Simulation summary

At the GGA-PBEsol level, a (010) slab of TiZr2N2 in No. 12 (film thickness 4.6 Å) shows a density of states within about 0.2 eV of the Fermi level of 0.471 states/eV per atom. At the HSE level, a (101) slab of MoSi2-type AlAu2 in No. 139 (film thickness 15.6 Å) shows a density of states within about 0.2 eV of the Fermi level of 0.194 states/eV per atom. At the HSE level, a (11-20) slab of Sc2N in No. 186 (film thickness 6.4 Å) shows a density of states within about 0.2 eV of the Fermi level of 0.772 states/eV per atom. According to vdW-DF-C09, a (100) film of SnInZn2Ba (slab thickness of about 9 Å, indexed in the ordered cell, In atoms nearest the surface replaced with Tl) (remark: doubtful) has a density of states within about 0.2 eV of the Fermi level of 0.419 states/eV per atom. At the HSE level, a (0001) slab of AlGa8Ni6 in No. 148 (film thickness 9.7 Å) (remark: doubtful) shows a density of states within about 0.2 eV of the Fermi level of 0.277 states/eV per atom. According to r²SCAN, a (001) slab of Zr5Se4 in No. 87 (film thickness 7.2 Å) has a density of states within about 0.2 eV of the Fermi level of 0.726 states/eV per atom. At the r²SCAN+SOC level, a (100) slab of CuPd2Zr in No. 59 (film thickness 4.6 Å) shows a density of states within about 0.2 eV of the Fermi level of 0.466 states/eV per atom. According to DFT-LDA, Co5Mo in No. 189 has a density of states within about 0.2 eV of the Fermi level of 1.259 states/eV per atom, a spin polarisation near the Fermi level of -18.23 % and a largest spin moment on one atom of 0.799 μB. According to BEEF-vdW, a (101) film of NiPtTa4 (thickness ≈ 8 Å) has a density of states within about 0.2 eV of the Fermi level of 0.964 states/eV per atom. At the r²SCAN level, HfAg3 in P4/nmm shows a density of states within about 0.2 eV of the Fermi level of 0.341 states/eV per atom. At the r²SCAN level, a (100) slab of SnInCu in No. 129 (film thickness 9.0 Å) (remark: doubtful) shows a density of states within about 0.2 eV of the Fermi level of 0.320 states/eV per atom. According to GGA-PBEsol, ZnRu3Si2 in No. 123 has a density of states within about 0.2 eV of the Fermi level of 0.642 states/eV per atom, a shear modulus (Hill average) of 108.9 GPa, a Young's modulus (Hill average) of 284.1 GPa, an elastic constant C11 of 418.9 GPa, an elastic constant C12 of 174.7 GPa and an elastic constant C13 of 157.7 GPa.